Simulation summary

α-cristobalite SiO2(101) surface with 4.9 single silanol groups per nm², O atom (in C9H17HfN2O3; bonded to C and O) of the adsorbed product of the step O-Hf(C5H5)(NMe2)2* + O3 → O-Hf(NMe2)2(C5H5O3)* (earlier: HfCp(NMe2)3 binds at O-H and loses NMe2 as HNMe2), adsorption density 0.61 nm⁻²
functional: HSE06 ΔSCF on r2SCAN+rVV10 geometries
remark: its lab check passed, but had no case like this; the product may have lower forms; less sure, as electrons probably drifted into a level that the hole pulls down
core-level O 1s binding energy (from the vacuum level of the adsorbate-free surface, calibrated to one measured line): 539.07 eV
core-level O 1s binding-energy shift (relative to the substrate's own line): 1.12 eV